DFT results

4H-SiC with an a-Y₀.₇B₀.₃O₁.₀₉N₀.₂₇ overlayer | dielectric-dependent PBE0 (remark: a learned potential made the glass) | theoretical insulator gap: 5.120 eV
3C-SiC (100)/Zr₂Pd interface | r²SCAN with HSE06 band edges (remark: this method failed its lab check) | electron barrier: 0.26 eV | hole barrier: 1.96 eV
SnTe (100) [Fm3̄m] on ZrO₂ (100) [Pca2₁] | r²SCAN+rVV10 | work of separation: 0.39 J/m² | shortest distance across: 2.41 Å | interface dipole: -0.18 eV
zinc substituted for germanium or silicon at the interface of Ge grown on Si(110), impurity sheet density 1.59×10¹⁴ cm⁻² | r2SCAN | segregation energy (from the interior of Si): -0.84 eV | segregation energy (from the interior of Ge): 0.11 eV | partition energy (inside Ge less inside Si): -0.94 eV